1. rhombohedral perovskite AlO₃Pr, vacant O site: the study of a defect (r2SCAN, against HSE06's band edges) mid-gap defect formation enthalpy ΔHf(V_O) under extreme oxygen-poor growth conditions -0.82 eV
2. alpha-O₆SrTa₂, vacant O site: the study of a defect (r2SCAN, against HSE06's band edges, with one trapped carrier's self-interaction removed) mid-gap defect formation enthalpy ΔHf(V_O) under extreme oxygen-poor growth conditions -1.45 eV
3. La2HfO5 (space group Pnma), O vacancy: the study of a defect (r2SCAN, against HSE06's band edges) mid-gap defect formation enthalpy ΔHf(V_O) under extreme oxygen-poor growth conditions -2.26 eV